Simulation summary

At the PET-OMat-S (machine-learned potential) level, Co$_6$RhRu (space group #25) (strained +3.6% in shear between [010] and [001]) shows a strain energy per atom of 4.424 meV/atom and a shearing stress of 3.283 GPa. According to DFT-PBE, a freestanding sheet of Ga$_2$SeS (under an in-plane biaxial strain of +3%) has a strain energy per atom of 14.01 meV/atom and a mean in-plane 2D stress (positive = tensile) of 2.396 N/m. According to SevenNet-l3i5 (machine-learned potential), Al$_{10}$CuPt$_4$ (space group #139) (+2.4% axial strain along [110] at fixed cross-section) has a strain energy per atom of 3.726 meV/atom and an axial stress under uniaxial loading (tensile positive) of 2.813 GPa. According to EAM (force field), Al5 Cu1 Mo1 W1 (space group #123) (-3% (110) biaxial strain) has a strain energy per atom of 18.13 meV/atom and an average of the two in-plane principal stresses (tension taken as positive) of -6.194 GPa. According to GFN1-xTB (tight binding), Ti$_4$CN (space group #119) (biaxial ε$_∥$ = -0.5%, (001) plane) has a strain energy per atom of 0.495 meV/atom and an average of the two in-plane principal stresses (tension taken as positive) of -1.502 GPa. At the WC level, AgYCs$_2$F$_6$ (space group #225) (biaxial ε$_∥$ = +1.5%, (110) plane) shows a strain energy per atom of 1.579 meV/atom and an average of the two in-plane principal stresses (tension taken as positive) of 0.798 GPa. According to PET-OMat-S (machine-learned potential), Mo$_7$W (space group #10) (strained +1.2% in shear between [001] and [010]) has a strain energy per atom of 0.773 meV/atom and a shearing stress of 1.290 GPa. At the DFT (LDA) level, In2GaAlSb4 (space group Pmm2, No. 25) (-2% [010] uniaxial strain) shows a strain energy per atom of 2.837 meV/atom and an axial stress under uniaxial loading (tensile positive) of -1.465 GPa. At the PET-OMat-S (machine-learned potential) level, hexagonal La$_2$O$_3$ (space group #164) (biaxial ε$_∥$ = -0.75%, (10$\bar{1}$0) plane) shows a strain energy per atom of 0.584 meV/atom and an average of the two in-plane principal stresses (tension taken as positive) of -0.765 GPa. According to GFN1-xTB (tight binding), Ga$_3$In$_2$P$_4$As (space group #44) (biaxial ε$_∥$ = -0.8%, (010) plane) has a strain energy per atom of 1.239 meV/atom and an average of the two in-plane principal stresses (tension taken as positive) of -1.054 GPa. At the DFT (r2SCAN) level, Mg$_3$As$_2$ (space group #224) (biaxial ε$_∥$ = +0.8%, (001) plane) shows a strain energy per atom of 1.064 meV/atom and an average of the two in-plane principal stresses (tension taken as positive) of 0.900 GPa. At the DFT-PBEsol level, 2H-SiC (space group #186) (under biaxial strain of +1.5% in the (10$\bar{1}$0) plane, other dimensions fixed) shows a strain energy per atom of 8.111 meV/atom and an average of the two in-plane principal stresses (tension taken as positive) of 8.191 GPa.